Calculated properties

ωB97M-V/C-PCM//B3LYP-D4 run on Si-O bond scission in SiF3-OGa(OH)2(H2O) (Ga silicate cluster model) by aqueous F⁻, 3 additional explicit H₂O, etchant at 1 mol L⁻¹, associative reaction path (remark: this method missed its lab check; includes the metal's uptake of water; the metal may hold too few waters; forms with a further bridge, which can be much lower, were left out) finished: Int3 adduct free energy vs. free reactants (25 °C) = -57.8 kJ/mol, Gibbs free energy of the fourth transition state (H transfer) relative to the separated reactants at 25 °C = -39.6 kJ/mol, ΔG_IM4 relative to the sum of the isolated reactants (adduct, T = 25 °C) = -41.8 kJ/mol, G(TS5, Si–O cleavage) − G(separated reactants) at 25 °C = -20.8 kJ/mol, Gibbs energy ΔG of the post-reactive complex relative to the reactants at infinite separation (25 °C) = -31.3 kJ/mol
LC-ωPBE-D3(BJ)/SMD//B3LYP-D4 run on the aqueous cleavage of the Zr-O bond of Zr(OH)3-OZr(OH)3 (a cluster model of ZrO2) by HF, 6 further explicit waters, etchant at 1 mol/L, a path on which the metal first binds the new group (remark: this method missed its lab check; includes the metal's uptake of water; the metal may hold too few waters; forms with a further bridge, which can be much lower, were left out) finished: Gibbs free energy of the third intermediate (bond intact, new non-water ligand on the metal) relative to the separated reactants at 25 °C = -94.3 kJ/mol, Gibbs energy ΔG of the post-reactive complex relative to the reactants at infinite separation (25 °C) = -118.1 kJ/mol
PBE0-D3(BJ)/SMD//B3LYP-D4 run on NH3-assisted Si(NHSiH3)2(NH2)-NHSiH3 + H2O reaction (aqueous Si–N cleavage, silicon nitride cluster model), 3 additional explicit H₂O, etchant at 1 mol L⁻¹, associative reaction path (remark: this method missed its lab check) finished: Int3 adduct free energy vs. free reactants (25 °C) = 54.7 kJ/mol, ΔG_IM4 relative to the sum of the isolated reactants (adduct, T = 25 °C) = 41.4 kJ/mol, G(TS5, Si–N cleavage) − G(separated reactants) at 25 °C = 46.7 kJ/mol, Gibbs energy ΔG of the post-reactive complex relative to the reactants at infinite separation (25 °C) = -14.5 kJ/mol
LC-ωPBE-D3(BJ)/SMD//B3LYP-D4 run on the aqueous cleavage of the Si-O bond of SiF3-OSi(OH)3 (a cluster model of SiO2) by OH⁻, 6 further explicit waters, etchant at 1 mol/L, associative path (remark: this method missed its lab check) finished: Int3 adduct free energy vs. free reactants (25 °C) = -64.9 kJ/mol, ΔG_IM4 relative to the sum of the isolated reactants (adduct, T = 25 °C) = -36.0 kJ/mol, ΔG for forming the fifth intermediate, an adduct, from the separate reactants at 25 °C = -47.8 kJ/mol, Gibbs energy ΔG of the post-reactive complex relative to the reactants at infinite separation (25 °C) = -76.0 kJ/mol
LC-ωPBE-D3(BJ)/SMD//B3LYP-D4 run on the aqueous cleavage of the Si-N bond of Si(NH2)(OH)2-NHSiH3 (a cluster model of silicon nitride) by HF2⁻ with NH4⁺, 3 further explicit waters, etchant at 1 mol/L, its parts already together, associative path (remark: this method missed its lab check) finished: Int3 adduct free energy vs. free reactants (25 °C) = 4.7 kJ/mol, free energy of the Si–N bond-breaking transition state TS4 relative to the isolated reactants at 25 °C = 13.1 kJ/mol, Gibbs energy ΔG of the post-reactive complex relative to the reactants at infinite separation (25 °C) = -54.4 kJ/mol
r2SCAN-D4/SMD//B3LYP-D4 run on cleavage of the Si–O bond in the Sn silicate model cluster SiF3-OSn(OH)3 by aqueous H3PO4, 3 additional explicit H₂O, etchant at 1 mol L⁻¹, associative reaction path (remark: this method missed its lab check; includes the metal's uptake of water; the metal may hold too few waters; forms with a further bridge, which can be much lower, were left out) finished: Int3 adduct free energy vs. free reactants (25 °C) = -51.8 kJ/mol, ΔG_IM4 relative to the sum of the isolated reactants (adduct, T = 25 °C) = -47.4 kJ/mol, G(TS5, Si–O cleavage) − G(separated reactants) at 25 °C = -23.3 kJ/mol, Gibbs energy ΔG of the post-reactive complex relative to the reactants at infinite separation (25 °C) = -46.8 kJ/mol
r2SCAN-D4/SMD//B3LYP-D4 run on aqueous acid attack by H3O⁺ on cluster-modeled SiBN (SiF3-NHBH2) with hydrolytic Si-N bond rupture, 3 additional explicit H₂O, etchant at 1 mol L⁻¹, associative reaction path (remark: this method missed its lab check; probably too high, as the hydronium must stay beside the bond) finished: Int3 adduct free energy vs. free reactants (25 °C) = 42.9 kJ/mol, TS4 free energy referenced to the infinitely separated reactants (Si–N bond rupture and H transfer, 25 °C) = 75.6 kJ/mol, Gibbs energy ΔG of the post-reactive complex relative to the reactants at infinite separation (25 °C) = -5.5 kJ/mol